Calculated properties

PBEsol ΔSCF on r2SCAN geometries run on Pt(111)/a-HfO2/Pt(111), Hf atom (bonded to 6 O at 2.04 to 2.50 Å and 1 N at 2.22 Å; bonded to the added N; 3.0 Å into the amorphous HfO2 from the electrode's outer plane) at interstitial N (0.9 Å outside the electrode's outer plane) in a stack (remark: atoms' shifts narrowly missed their lab check; one small model of the interface; the stack has a lower, rebuilt form; the oxide's binding energies are probably too high) finished: ΔEB(Hf 4f) relative to HfF4 vapor (solid referred to the Fermi level, vapor to the vacuum level) = -9.53 eV
DD-PBE0 on r2SCAN geometries run on single Ti impurity in carbon-doped silicon oxide (SiCOH) with 25% CH2 bridging, EF = Eg/2 above the VBM (remark: not checked against measurements; the glass is a bond-switching model) finished: stable charge state q = 1 e
HSE06 run on baddeleyite (zirconium(IV) oxide), migration of the hafnium interstitial, path: the lowest for long-range travel along one line, charge +2 (remark: a rival form or path lies close; not checked against measurements) finished: lowest principal component of the activation elastic dipole tensor, transition state minus the orientation average of the ground state (positive if the crystal expands) = 0.8 eV, intermediate principal value of the saddle-point elastic dipole tensor relative to the orientation-averaged ground state (positive = expansive) = 12.3 eV, largest principal value of the saddle-point elastic dipole tensor relative to the orientationally averaged ground-state dipole tensor (positive for lattice expansion) = 15.3 eV
r2SCAN molecular dynamics run on reconstructed a-SiO2 surface with F, one impact of a neutral 25 eV Kr atom, at normal incidence, lateral offsets 0.56 Å from F (1.4 Å down from the top) and 0.92 Å from Si (2.3 Å down from the top), surface at 0 K, at F_max on the projectile (remark: one trajectory, not a mean; a learned potential made the glass) finished: force on the incident particle = 17.1 eV/Å, projectile–F nearest-neighbor distance = 1.84 angstrom
optB88-vdW//rev-vdW-DF2 run on HCOOH* decomposition into HCO* and OH* on the Mo(110) surface carrying 2.3 acac groups per nm², 1.75 nm² cell, acac: acetylacetonate (remark: not checked against measurements; the layer rearranges into a higher form than its reference, and a lower one may exist; the layer rearranges into a lower form than its reference; the layer has a lower arrangement that the search missed) finished: ΔrE for separately adsorbed species = -1.46 eV
PBEsol ΔSCF on r2SCAN+rVV10 geometries run on Si(100)-(2×1) with one OH and one H coadsorbed on each dimer in a non-alternating arrangement along the row, Hf atom (in a molecule with no bond to the surface; bonded to 3 N and 5 C) of intact adsorbed HfCp(NMe2)3, θ = 0.85 nm⁻² (remark: not checked against measurements; the surface is metastable, as it has a lower form; less sure for a transition metal in a compound) finished: Hf 4f7/2 XPS chemical shift relative to hafnium bonded to 3 N and 5 C in gaseous cyclopentadienyl tris(dimethylamino)hafnium = 0.02 eV
HSE06 run on In_As near the HfO2/In-terminated InAs(001) interface, 5.0 Å into the InAs from interface 2, the lower cation-terminated (001) face of InAs against HfO2, at a site bonded to 4 In (remark: one site in one model) finished: M_tot (spin) for charge state -1 = 1 Bohr magnetons, shortest bond length of the In atom, to In, charge state -1 = 2.696 angstrom, Q(In) from IAO analysis, charge state -1 = -0.27 e, largest atomic Hirshfeld spin population, on In, charge state -1 = 0.24 Bohr magnetons
a mean-field microkinetic model on RPBE//rev-vdW-DF2 (worse than guessing on published processes) run on thermal ALD of Rh on Rh(111) from Rh(Me-amd)(CO)2, then O2, then CH3OH, doses: 10 Pa for 2 s then 100 Pa for 10 s then 100 Pa for 10 s, with 5 s purges, Me-amd: N,N'-dimethylacetamidinate (remark: this model missed its lab check; the model has no sink for the precursor's carbon, so any that stays limits growth; near this end, growth that counts as self-limited may still rise with the dose) finished: onset temperature of the ALD window in a scan from 50 to 400 °C = 275 °C
optB88-vdW//rev-vdW-DF2 run on the reaction Al(N(CH3)2)2(Cp)* → Al(N(CH3)2)(Cp)* + N(CH3)2* on Al/Cu-terminated η2-CuAl(001) (axes b < c < a) (remark: the same calculation in rev-vdW-DF2 missed its lab check) finished: ETS relative to the gas-phase reactant = -2.57 eV
r2SCAN run on excess La atom in non-crystalline CaMgSi2O6, charge state +2, averaged over the lowest-energy site in each cell (remark: a learned potential made the glass; charge or spin leaves the guest in some cells) finished: Bader partial charge of lanthanum = 2.04 e, N↑ − N↓ = 1 Bohr magnetons
PBEsol on rescaled r2SCAN geometries run on platinum dialuminide in Fm-3m, interstitial chlorine (Cl_i), most stable site, Cl replaces Pt and kicks it off its lattice site, Cl bonded to 8 Al, displaced Pt off-lattice, Cl referenced to Cl2 gas (remark: not checked against measurements; the lowest interstitial has a host atom off its site, which may take a high barrier to reach; in the undisturbed crystal it would dissolve less, bind to vacancies much more strongly and perhaps move faster) finished: heat of solution without zero-point correction = 0.27 eV, E_sol incl. r2SCAN ZPE = 0.28 eV
binary-encounter-Bethe (BEB) theory on G0W0 levels//ωB97X-D3(BJ) run on gaseous V(OH)(OEt)3, name: triethoxo(hydroxo)vanadium (remark: not checked against measurements) finished: total electron impact ionisation cross-section at 70 eV = 28.7 Å², total electron impact ionisation cross-section at 100 eV = 28.6 Å², total electron impact ionisation cross-section at 200 eV = 23.5 Å², total electron impact ionisation cross-section at 500 eV = 14.2 Å², total electron impact ionisation cross-section at 1000 eV = 8.73 Å²
optB88-vdW//rev-vdW-DF2 run on HCOOH/Ru(0001) precovered with cod at a density of 1.3 nm⁻², 1.59 nm² cell, cod: 1,5-cyclooctadiene (remark: the same calculation in rev-vdW-DF2 missed its lab check on clean surfaces; the clean surface's cell may differ in width) finished: adsorption energy difference from the bare surface (positive if weaker) = 0.10 eV
LAK ΔSCF on r2SCAN geometries run on amorphous In-Ga mixed oxide with a molar In-to-Ga ratio of 1:1, In atom (with a share of the trapped electrons; neighbours O at 2.02, 2.09 and 2.23 Å; nearest metal Ga at 2.69 Å; 1.57 Å from the defect) at an O vacancy holding one H (charge -1; as H on metal; the missing O was bonded to 3 In and 1 Ga; nearest metals In at 1.6 Å, Ga at 1.7 Å, In at 2.4 Å, In at 2.4 Å and Ga at 3.6 Å) (remark: not checked against measurements; a learned potential made the glass; metals trap two of the electrons, and in HSE06 such forms are almost never as stable as charge +1; without the cell's charged background, about 0.2 eV higher per unit of positive charge) finished: In 3d core-level binding energy shift relative to the In average in the defect-free film = -0.12 eV
r2SCAN+rVV10 with PBEsol's Born charges and ε∞ run on BaZrO3 (perovskite) with vacancy concentrations of 1/8 V_Ba and 1/8 V_O per formula unit, lowest-energy supercell configuration found, free of stress, orthorhombic Amm2, pseudocubic cell edges a ≤ b ≤ c, single domain at 0 K, clamped cell (remark: this method missed its lab check) finished: average static dielectric constant = 34.8, static dielectric constant along a = 34.1, total (electronic + ionic) dielectric constant along b = 34.1, static dielectric constant along c = 36.2
r2SCAN ΔSCF on r2SCAN+rVV10 geometries run on clean AlN(10-10), O atom (bonded to C, and to Al of the surface; O-C 1.19 Å, O-surface Al 1.97 Å) of intact adsorbed CoCp(CO)2, θ = 1.08 nm⁻² (remark: its lab check passed, but had no case like this) finished: binding energy Eb of the oxygen 1s level with respect to the vacuum level of the surface without adsorbates (calibrated to one measured line) = 538.55 eV
harmonic transition-state theory on optB88-vdW//rev-vdW-DF2 run on reaction Cu(P(CH3)3)(acac)* + O* → Cu(P(CH3)3)* + CH3C(O)2CHC(CH3)O* on Cu(111), acac: acetylacetonate (remark: the same calculation in rev-vdW-DF2 missed its lab check on barriers; the saddle is only one stage's, and another may be higher; DFT didn't follow the whole path) finished: log10 of the forward reaction rate per site in s⁻¹ at unit coverages and 200 °C = 2.0, log10 of the forward reaction rate per site in s⁻¹ at unit coverages and 300 °C = 3.5, log10 of the forward reaction rate per site in s⁻¹ at unit coverages and 400 °C = 4.6, 300 °C reverse rate constant per site at unit coverages, log10(k/s⁻¹) = 11.2
harmonic transition-state theory on RPBE//rev-vdW-DF2 run on reaction HMe-amd* → Me-amd* + H* on Al-terminated NiAl(100), HMe-amd: N,N'-dimethylacetamidine, Me-amd: N,N'-dimethylacetamidinate finished: log₁₀ of the forward rate constant kf (s⁻¹) at 200 °C = 3.9, log₁₀ of the forward rate constant kf (s⁻¹) at 300 °C = 5.6, log₁₀ of the forward rate constant kf (s⁻¹) at 400 °C = 6.8, 300 °C reverse rate constant per site at unit coverages, log10(k/s⁻¹) = 1.3, log10 of the reaction probability per incident gas molecule at 300 °C = -0.3
r2SCAN+rVV10 run on fluorinated monoclinic HfO2(-111), with 18.3 F per nm², Zr atom (bonded to 4 Cl, and to 3 F of the surface) of intact adsorbed ZrCl4, coverage 0.76 per nm² (remark: the surface is metastable, as it has a lower form; partly dissociated, with a bond stretched by over 18%) finished: shortest Zr–Cl bond length = 2.32 angstrom, maximum Zr–Cl bond length = 2.84 angstrom, minimum Zr–F bond distance to the substrate = 2.17 angstrom, max. Zr-F bond length (adsorbate-substrate) = 2.62 angstrom, height h above the top non-H atom of the adsorbate-free slab = 1.4 angstrom
HISS run on A-lanthanum sesquioxide, cobalt substituting for lanthanum (Co_La), N↑ − N↓ equivalent to 5 μB at q = +1 and 4 μB at q = 0 (remark: the host also self-traps holes; such values missed their lab check) finished: optical ionization energy (vertical) for hole detrapping from charge +1 = 2.24 eV
LAK on r2SCAN geometries run on amorphous In-Zn mixed oxide with a molar In-to-Zn ratio of 1:2, O atom (bonded to 2 In and 2 Zn; 2.42 Å from the defect) at an O vacancy (charge +2; the missing O was bonded to 2 In and 2 Zn; nearest metals Zn at 2.1 Å, Zn at 2.3 Å, In at 2.4 Å, In at 2.4 Å and Zn at 2.8 Å) (remark: such values missed their lab check; a learned potential made the glass; includes a lasting rearrangement of the glass) finished: C_Q (e²qQ/h) of ¹⁷O = -3.13 MHz
HISS run on 4H-carborundum, magnesium substituting for silicon adjacent to a carbon self-interstitial (Mg_Si–C_i), Si(k) site, total magnetization 0 μ_B (q = 0) and 1 μ_B (q = -1) (remark: other motions may carry the capture; such barriers missed their lab check, and real ones can be far lower) finished: ΔEb for e⁻ capture (Marcus), initial charge state 0 = 0.17 eV
rev-vdW-DF2 run on clean platinum (111) surface, ordered monolayer of the thiol C7H8S (R-SH → RS* + ½ H2, R = benzyl), packing density 5 molecules/nm², 2 per supercell finished: mean molecule–substrate bond count = 2 per molecule, mean d(S_mol–Pt_surf) = 2.33 angstrom
r2SCAN run on As-doped β-Ga2O3 (C2/m, 1.67% of Ga sites substituted, 6.3×10²⁰ cm⁻³), ordered neutral dopant array, site with 6 oxygen neighbours, undoped r2SCAN cell, site symmetry m (remark: not checked against measurements; another form is close in energy, and other methods may prefer it) finished: average As nearest-neighbor distance = 2.130 angstrom, shortest nearest-neighbour bond length at the arsenic atom = 1.917 angstrom, longest first-neighbour distance around the arsenic atom = 2.365 angstrom, displacement of the As atom from its ideal lattice site = 0.11 angstrom, mean nearest-neighbour distance at the substitution site in the pristine host = 1.998 angstrom, mean linear eigenstrain of the cell = 0.185 %
r2SCAN+rVV10 run on polar orthorhombic Hf0.5Zr0.5O2 (space group Pca2_1) with 9.38% of the cations replaced by Sc and 9.38% by V, zero external stress, random alloy modelled by one Hf13Zr13Sc3V3O64 SQS finished: effective coordination of V atoms = 4.4, mean V bond length = 1.814 angstrom, effective coordination of O atoms = 3.1, mean O bond length = 2.079 angstrom
HSE06 run on Al_Ga defect near the interface between amorphous Al2O3 and the amorphous InGa3Zn2O8 beneath it, 2.1 Å from interface 1 in a-InGa3Zn2O8, coordinated by 4 O (remark: one site in one model) finished: M_tot (spin) for charge state 0 = 0.00 Bohr magnetons, distance from the Al atom to its nearest bonded neighbor, O, in the 0 charge state = 1.773 angstrom, Q(Al) from IAO analysis, charge state 0 = 1.29 e
HSE06 run on (V_O + F) complex near the SiO2/Si0.5Ge0.5(001) interface with Si0.5Ge0.5 coherently strained to Si, within Si0.5Ge0.5, 0.3 Å from interface no. 1 (remark: one site in one model; not checked against measurements) finished: F binding energy at fixed charge state q = 0 (free-atom reference, positive = bound) = 4.18 eV, E_bind(F) (relative to the isolated atom, εF at the VBM of Si0.5Ge0.5, positive if exothermic) = 4.68 eV, F binding energy Eb (free-atom reference, positive if bound, EF at Si0.5Ge0.5 midgap) = 4.31 eV, energy gain on capture of a neutral F atom from vacuum (Fermi level at the Si0.5Ge0.5 conduction-band minimum, positive if exothermic) = 4.54 eV
ωB97M-V/SMD//B3LYP-D4 run on the second transition state in the aqueous cleavage of the In-O bond of In(OH)F(H2O)-OIn(OH)2(H2O) (a cluster model of In2O3) by HF2⁻, 3 further explicit waters, etchant at 1 mol/L, a path on which the metal first binds the new group; at this point: In-F forms finished: In(central)–O(leaving) Wiberg index = 0.38, IAO charge on the central In atom = 1.61 e, partial charge on the leaving oxygen from intrinsic atomic orbital analysis = -0.91 e, Wiberg bond index of the forming In–F bond = 0.10
rev-vdW-DF2 run on WOCl4 adsorption complex on fully NH-terminated TiN(111), the NH sitting in the following N layer positions, not dissociated, surface concentration 1.08E14 cm-2 (remark: not checked against measurements; an idealized termination) finished: adsorption energy (negative if bound) = -1.73 eV
binary-encounter-Bethe (BEB) theory on G0W0 levels//ωB97X-D3(BJ) run on gaseous Zr(allyl)Cl3, name: (allyl)trichlorozirconium (remark: not checked against measurements) finished: total electron impact ionisation cross-section at 70 eV = 22.5 Å², total electron impact ionisation cross-section at 100 eV = 21.6 Å², total electron impact ionisation cross-section at 200 eV = 16.7 Å², total electron impact ionisation cross-section at 500 eV = 9.65 Å², total electron impact ionisation cross-section at 1000 eV = 5.80 Å²
r2SCAN run on GaP (F-43m) at 6.25% Te occupancy of the P site (1.5×10²¹ Te atoms per cm³), without spin-orbit coupling, periodic arrangement of neutral dopant atoms, undoped bulk r2SCAN cell dimensions (remark: not checked against measurements) finished: doping-induced valence band edge shift (aligned at the host cores) = -0.055 eV, VBM spectral weight = 99 %, projection of the VBM state onto Te = 7.1 %, shift of the conduction band minimum on doping, referenced to the host atomic cores = -0.155 eV, retained spectral weight at the conduction band minimum (CBM) = 82 %, atom-projected weight of Te at the conduction band edge EC = 4.6 %
harmonic transition-state theory on rev-vdW-DF2 run on the reaction Pt(CH3)3(Cp)* → Pt(CH3)2(Cp)* + CH3* on Si-terminated PtSi(011) (axes b < a < c) precovered with 5.7 I per nm², 1.58 nm² cell (remark: this method missed its lab check on clean surfaces' barriers; the surface itself rearranges; may be too fast, as any rise to the separated fragments isn't counted) finished: log₁₀ of the forward rate constant kf (s⁻¹) at 200 °C = 0.7, log₁₀ of the forward rate constant kf (s⁻¹) at 300 °C = 2.8, log₁₀ of the forward rate constant kf (s⁻¹) at 400 °C = 4.2, log10 of the reactive sticking coefficient at 300 °C, neglecting site blocking by the layer = -11.9